{"compound": "hexagonal Na₆WN₄", "space_group": "P6₃mc", "method": "r2SCAN + SOC", "spin splitting of the valence band [meV]": 0.00, "conduction-band spin splitting [meV]": 0.00}
{"compound": "monoclinic KSn₃Cl₇", "space_group": "C2/m", "method": "r2SCAN + SOC", "spin splitting of the valence band [meV]": 0.00, "linear-in-k valence-band spin-splitting parameter [eV Å]": 0.00, "conduction-band spin splitting [meV]": 0.00, "SOC-induced spin-splitting parameter α (conduction band) [eV Å]": 0.00}
{"compound": "orthorhombic methylammonium hexafluorosilicate", "space_group": "Pnnm", "method": "r2SCAN + SOC", "spin splitting of the valence band [meV]": 0.00, "linear-in-k valence-band spin-splitting parameter [eV Å]": 0.00, "conduction-band spin splitting [meV]": 0.00, "SOC-induced spin-splitting parameter α (conduction band) [eV Å]": 0.00}
{"compound": "BiGeF7", "space_group": "P21", "method": "r2SCAN + SOC", "spin splitting of the valence band [meV]": 0.00, "linear-in-k valence-band spin-splitting parameter [eV Å]": 0.07, "conduction-band spin splitting [meV]": 320}
{"compound": "Cs2TlScBr6", "space_group": "R-3", "method": "r2SCAN + SOC", "spin splitting of the valence band [meV]": 0.00, "linear-in-k valence-band spin-splitting parameter [eV Å]": 0.00, "conduction-band spin splitting [meV]": 0.00, "SOC-induced spin-splitting parameter α (conduction band) [eV Å]": 0.00}
{"compound": "BaHTe", "space_group": "R3m", "method": "r2SCAN + SOC", "spin splitting of the valence band [meV]": 0.00, "conduction-band spin splitting [meV]": 0.00, "SOC-induced spin-splitting parameter α (conduction band) [eV Å]": 0.13}
{"compound": "Rb2Li3GaS4", "space_group": "Ibam", "method": "r2SCAN + SOC", "spin splitting of the valence band [meV]": 0.00, "linear-in-k valence-band spin-splitting parameter [eV Å]": 0.00, "conduction-band spin splitting [meV]": 0.00, "SOC-induced spin-splitting parameter α (conduction band) [eV Å]": 0.00}
{"compound": "orthorhombic calcium nitride", "space_group": "Pbcn", "method": "r2SCAN + SOC", "spin splitting of the valence band [meV]": 0.00, "linear-in-k valence-band spin-splitting parameter [eV Å]": 0.00, "conduction-band spin splitting [meV]": 0.00, "SOC-induced spin-splitting parameter α (conduction band) [eV Å]": 0.00}
{"compound": "rhombohedral Rb₃CeBi₃S₈", "space_group": "R-3m", "method": "r2SCAN + SOC", "spin splitting of the valence band [meV]": 0.00, "linear-in-k valence-band spin-splitting parameter [eV Å]": 0.00, "conduction-band spin splitting [meV]": 0.00, "SOC-induced spin-splitting parameter α (conduction band) [eV Å]": 0.00}
{"compound": "triclinic C₈H₁₁N₅O₄", "space_group": "P-1", "method": "r2SCAN + SOC", "spin splitting of the valence band [meV]": 0.00, "linear-in-k valence-band spin-splitting parameter [eV Å]": 0.00, "conduction-band spin splitting [meV]": 0.00, "SOC-induced spin-splitting parameter α (conduction band) [eV Å]": 0.00}
{"compound": "tetragonal Cs₂BaP₄O₁₂", "space_group": "I-4", "method": "r2SCAN + SOC", "spin splitting of the valence band [meV]": 12, "conduction-band spin splitting [meV]": 0.00}
{"compound": "C15H16AlN3O", "space_group": "P-1", "method": "r2SCAN + SOC", "spin splitting of the valence band [meV]": 0.00, "linear-in-k valence-band spin-splitting parameter [eV Å]": 0.00, "conduction-band spin splitting [meV]": 0.00, "SOC-induced spin-splitting parameter α (conduction band) [eV Å]": 0.00}